Calculated properties

At the PBEsol+SOC level, the (110) surface of MnRh2Ga (Fm-3m) (4.2 Å film) shows a work function of 4.75 eV.